Simulation summary

Formula & Space group & System & expt. & Functional & m$_{e}$* [mₑ] \\
\hline
TaRbI$_{6}$ & R$\bar{3}$m, rhombohedral & - & - & SCAN & 1.92 \\
LaCN$_{2}$Cl & P2$_{1}$/m, monoclinic & - & - & DFT (PBEsol) & 2.02 \\
silicon dioxide & P2$_{1}$/c, monoclinic & -1.5% (100) biaxial strain & SiO2 (amorphous): electron mass 0.5 m_e (film, tunnelling effective mass, thermally grown thin oxide, Fowler-Nordheim tunnelling) & TASK & 0.58 \\
Ca2Pd2TeSeO12 & C2 & - & - & DFT (r2SCAN) & 2.79 \\